{"formula": "orthorhombic Ca3 Mg1", "sg": "Cmcm", "case": "-0.75% uniaxial strain along [001]", "xc": "r2SCAN meta-GGA", "lattice parameter a [Å]": 4.041, "b [Å]": 14.35, "lattice constant c [Å]": 10.54, "density [g/cm3]": 1.571, "mean nearest-neighbor separation [Å]": 3.431, "distance from calcium to the closest atom in its first coordination shell [Å]": 3.423}
{"formula": "tetragonal Ag3 Cu1 S2", "sg": "I4₁/a", "xc": "r2SCAN meta-GGA", "lattice parameter a [Å]": 9.201, "lattice constant c [Å]": 10.90, "density [g/cm3]": 6.498, "mean nearest-neighbor separation [Å]": 2.334, "measured": "Ag3 Cu1 S2 (jalpaite, I41/amd): density = 6.827 g/cm³ (calculated from X-ray cell)"}
{"formula": "triclinic Mo1 Nb2 S6 Se2 W1", "sg": "P1", "xc": "r2SCAN+D3(BJ)", "lattice parameter a [Å]": 6.409, "b [Å]": 6.581, "lattice constant c [Å]": 6.585, "density [g/cm3]": 5.893, "mean nearest-neighbor separation [Å]": 2.436, "distance from niobium to the closest atom in its first coordination shell [Å]": 2.442}
{"formula": "triclinic C₂₀H₁₄F₄O₄", "sg": "P1̄", "case": "at 1 GPa", "xc": "r2SCAN+D3(BJ)", "remark": "doubtful: two programs disagree under rVV10", "lattice parameter a [Å]": 3.818, "b [Å]": 9.936, "ΔV/V [%]": -7.041}